homogeneous gas reaction in which Nb(CH3)3Cl2 and Zn(C2H5)2 swap ligands to yield Nb(C2H5)(CH3)3Cl and Zn(C2H5)Cl / ωB97M-V//ωB97X-D3(BJ) (remark: not checked against measurements) / reaction enthalpy at 298 K 11.7 kJ/mol / Gibbs energy of reaction at 100 °C and 1 bar 15.5 kJ/mol / Gibbs energy of reaction at 200 °C and 1 bar 15.6 kJ/mol / Gibbs energy of reaction at 300 °C and 1 bar 15.5 kJ/mol / Gibbs energy of reaction at 400 °C and 1 bar 15.2 kJ/mol
clean Al(111) surface, F atom (bonded to Al of the surface; one of 2 alike) of reacted XeF2 (split into Xe (with no bond to the surface) and 2 × F (on Al)), surface coverage 0.91 nm⁻² / r2SCAN ΔSCF on r2SCAN+rVV10 geometries (remark: not checked against measurements; other products may be lower) / core-level F 1s binding-energy shift (relative to F bonded to Xe in gaseous XeF2, after adding the adsorbate-free surface's work function) -3.46 eV / initial-state part of the F 1s shift (relative to F bonded to Xe in gaseous XeF2, after adding the adsorbate-free surface's work function) -1.68 eV / final-state (screening) part of the F 1s shift (relative to F bonded to Xe in gaseous XeF2, after adding the adsorbate-free surface's work function) -1.78 eV
A-type lanthanum sesquioxide, N-for-O substitution next to an interstitial H atom, charge -1, spin 1/2, on the O site with 6 La at a mean 2.73 Å, about C3v symmetry, nucleus: O with 4 La at 2.30 to 2.42 Å and 1 H at 2.64 Å, 2.64 Å from the atom with the most spin, mean of 3 alike / HSE06 (remark: this charge is never the stable one) / isotropic ¹⁷O hyperfine coupling a -2.96 MHz / axial ¹⁷O hyperfine coupling b (A∥ = a + 2b) -3.93 MHz / quadrupole coupling eQVzz/h of ¹⁷O 1.04 MHz / field-gradient asymmetry η 0.28 / net spin on the atom (in its Voronoi cell) 0.047 electrons / net p spin on the atom (in its PAW sphere) 0.016 electrons
Al(CH3CH(CH2)CH3)(acac) adsorbed on Al/Cu-terminated θ-CuAl2(101), acac: acetylacetonate / rev-vdW-DF2 / net Bader charge on the adsorbate -1.01 e / work function change on adsorption (one adsorbate per 1.88 nm²) -0.41 eV / highest harmonic wavenumber of the adsorbate 3061 cm-1
Ni3Si (Pm-3m), He trapped at a vacancy of Si / r2SCAN (remark: not checked against measurements) / log10 of the vacancies per host atom needed to trap half of the He (100 °C) -47.9 / log10 of the vacancies per host atom needed to trap half of the He (400 °C) -26.6 / log10 of the vacancies per host atom needed to trap half of the He (800 °C) -16.7
diffusion of the interstitial N along the Σ9 (221)[1-10] symmetric tilt grain boundary in CsCl-type NiAl / RPBE (remark: not checked against measurements) / migration barrier (along [1-10]) 0.65 eV / migration barrier (along [11-4]) 1.43 eV / migration barrier in the easiest direction minus the bulk's 0.24 eV / migration barrier in the easiest direction minus the bulk's, plus the segregation energy -0.97 eV
the gas-phase ligand exchange MoCp2Cl2 + BH3 → MoHCp2Cl + BH2Cl / PW6B95-D3(BJ)//ωB97X-D3(BJ) (remark: not checked against measurements) / activation enthalpy at 298 K (from separated reactants, singlet path) 34.6 kJ/mol
aminated m-HfO2(001) with 3.8 bridging NH2 and 3.8 bridging OH per nm², etch step *Hf + *OH + HF(g) → *Hf-F + H2O(g) (HF turning OH into H2O), 1.06 nm^2 surface supercell / r2SCAN+rVV10 (remark: not checked against measurements; a higher saddle may lie on the way; other bonds change too; the path doesn't form the gaseous product; the surface is metastable, as it has a lower form) / overall barrier (largest rise from any state to a later one, desorption included) 0.44 eV